Experimentally, CdO (Fm-3m) has a mean surface energy of 0.5 J/m² (rough surface enthalpy from heat of dissolution of powder, heat of solution calorimetry).
Q: What does PBE+D3 give for a (100)-oriented surface of cadmium monoxide (space group P42/mnm) (film thickness 9.2 Å) (remark: doubtful: it includes the strain energy of another functional's geometry)?
A: The surface energy γ is 0.81 J/m2.

Task: estimate the DFT (PBE) result for a (110)-oriented surface of Nb4V2C3 (space group C2/m) (film thickness 6.0 Å).
Answer: surface energy γ 3.02 J/m2

Task: estimate the DFT (PBE) result for a (110)-oriented surface of ordered Sn0.5Si0.5O2 (space group C2221) (film thickness 5.3 Å).
Answer: surface energy γ 0.38 J/m2

Q: What does MACE-MPA-0 (machine-learned potential) give for a (11-20)-oriented surface of Ga2AsBi (space group R3m) (film thickness 10.5 Å)?
A: The surface energy γ is 0.33 J/m2.

Q: What does DFT-LDA give for the (110) surface of SnGeSe2 (space group Cmc21) (12.5 Å film)?
A: The surface energy γ is 0.43 J/m2.

Task: estimate the PET-OMat-S (machine-learned potential) result for a (110)-oriented surface of PbGeSSe (space group Pmn21) (film thickness 7.6 Å).
Answer: surface energy γ 0.23 J/m2

Task: estimate the r2SCAN meta-GGA result for the (100) surface of Li4NiPdAs4 (space group C2/m) (12.6 Å film) (remark: doubtful: it includes the strain energy of another functional's geometry).
Answer: surface energy γ 0.34 J/m2

Task: estimate the SevenNet-l3i5 (machine-learned potential) result for a (010)-oriented surface of TiTaO4 (space group Cmmm) (film thickness 13.5 Å).
Answer: surface energy γ 0.52 J/m2

Q: What does PBE+D3(BJ) give for the (11-20) surface of Al5AsSb4 (space group R3m) (6.4 Å film) (remark: doubtful: it includes the strain energy of another functional's geometry)?
A: The surface energy γ is 0.82 J/m2.

Q: What does DFT-LDA give for the (100) surface of PbSn4Se5 (space group I4/mmm) (4.3 Å film) (remark: doubtful: it includes the strain energy of another functional's geometry)?
A: The surface energy γ is 0.31 J/m2.

Task: estimate the PET-MAD-S 1.6 (machine-learned potential) result for a (11-20)-oriented surface of InAlAsSb (space group P3m1) (film thickness 4.3 Å).
Answer: surface energy γ 0.48 J/m2

Task: estimate the DFT-LDA result for a (11-20)-oriented surface of Nb2CN (space group P-3m1) (film thickness 10.5 Å) (remark: doubtful: it includes the strain energy of another functional's geometry).
Answer: surface energy γ 3.47 J/m2

Q: What does r2SCAN meta-GGA give for the (10-10) surface of PdNiSi (space group P-62m) (5.3 Å film) (remark: doubtful: it includes the strain energy of another functional's geometry)?
A: The surface energy γ is 1.88 J/m2.

Q: What does PET-MAD-S 1.6 (machine-learned potential) give for a (001)-oriented surface of Ti4VCN4 (space group Immm) (film thickness 7.4 Å)?
A: The surface energy γ is 3.05 J/m2.

Task: estimate the DFT (PBE) result for a (010)-oriented surface of TiAlAs (space group Fdd2) (film thickness 11.1 Å).
Answer: surface energy γ 1.49 J/m2

Q: What does DFT-LDA give for the (110) surface of Li2PdIn (space group F-43m) (4.5 Å film)?
A: The surface energy γ is 1.03 J/m2.

Task: estimate the DFT (PBE) result for a (100)-oriented surface of ordered Hf0.5Ti0.5O2 (space group Pmn21) (film thickness 3.9 Å) (remark: doubtful: it includes the strain energy of another functional's geometry).
Answer: surface energy γ 0.48 J/m2

Task: estimate the DFT (PBEsol) result for a (001)-oriented surface of Ti3CN2 (space group I4/mmm) (film thickness 19.1 Å).
Answer: surface energy γ 1.33 J/m2

Task: estimate the DFT-LDA result for a (010)-oriented surface of ordered NbAs0.5P0.5 (space group Imm2) (film thickness 5.1 Å) (remark: doubtful: it includes the strain energy of another functional's geometry).
Answer: surface energy γ 2.96 J/m2

Task: estimate the r2SCAN meta-GGA result for a (11-20)-oriented surface of ZrNb3C2N2 (space group P3m1) (film thickness 7.7 Å) (remark: doubtful: it includes the strain energy of another functional's geometry).
Answer: surface energy γ 3.03 J/m2

Task: estimate the PBEsol+D3(BJ) result for a (100)-oriented surface of Ga2Al3P2As3 (space group Imm2) (film thickness 8.0 Å) (remark: doubtful: it includes the strain energy of another functional's geometry).
Answer: surface energy γ 1.08 J/m2

Task: estimate the PET-OMat-S (machine-learned potential) result for a (0001)-oriented surface of alpha-quartz beryllium difluoride (space group P3121) (film thickness 8.7 Å).
Answer: surface energy γ 0.83 J/m2

Q: What does PET-OMat-S (machine-learned potential) give for a (110)-oriented surface of TiMo4 (space group I4/m) (film thickness 10.0 Å)?
A: The surface energy γ is 3.07 J/m2.

Q: What does DFT (PBEsol) give for a (11-20)-oriented surface of HfNbCN (space group P3m1) (film thickness 4.6 Å)?
A: The surface energy γ is 3.35 J/m2.